Computed values

According to DFT-PBEsol, the (010) surface of Ga6P2As3Sb (Cm, No. 8) (6.0 Å thick film) has an ionization potential of 5.2 eV. According to HISS, a 2D sheet of MgSnAt4 has an ionization potential of 5.9 eV. According to DFT-PBEsol, the (100) surface of CsCaBr3 (Cmcm, No. 63) (6.4 Å thick film) has an ionization potential of 4.9 eV. According to LAK, the (110) surface of Pb2SSe (I4_1/amd, No. 141) (8.5 Å thick film) has an ionization potential of 4.8 eV. According to HLE16, the (010) surface of arsenopyrite-type FeAsSe (5.8 Å thick film) has an ionization potential of 5.9 eV. At the rVV10 level, a 2D sheet of CaS2C2O6F6 (R-3, No. 148) (1 layer thick) shows an ionization potential of 8.0 eV. At the r²SCAN+D3(BJ) level, a sheet of ScSb3Se4Te2 (Pm) (2 layers) (remark: doubtful) shows an ionization potential of 3.9 eV. At the rVV10 level, a 2D sheet of YHBrI (P6_3mc, No. 186) (1 layer thick) (remark: doubtful) shows an ionization potential of 6.1 eV. According to DFT-r2SCAN, the (010) surface of LaCrSe3 (Pnma, No. 62) (5.9 Å thick film) has an ionization potential of 5.1 eV. At the r²SCAN+rVV10 level, the (100) surface of double perovskite Sr2FeReO6 (I4/m, No. 87) (11.0 Å thick film) (remark: doubtful) shows an ionization potential of 4.0 eV. According to HSE12s+SOC, the (110) surface of Rb2HgO2 (I4/mmm, No. 139) (8.7 Å thick film) has an ionization potential of 4.9 eV. According to DFT-r2SCAN, the (11-20) surface of SrMgZn2Si2 (P-3m1, No. 164) (4.2 Å thick film) has an ionization potential of 3.9 eV. At the DFT (LDA) level, the (11-20) surface of CuPt-ordered Ga2PAs (R3m, No. 160) (5.9 Å thick film) shows an ionization potential of 5.4 eV. According to DFT-r2SCAN, the (010) surface of MgBi2O4 (C2/m, No. 12) (6.7 Å thick film) has an ionization potential of 5.6 eV. According to DFT (LDA), the (110) surface of baddeleyite-type TaNO (7.0 Å thick film) has an ionization potential of 5.6 eV. According to DFT-HSE06, the (11-20) surface of Ga2AlBAs4 (R3m, No. 160) (3.9 Å thick film) has an ionization potential of 5.9 eV.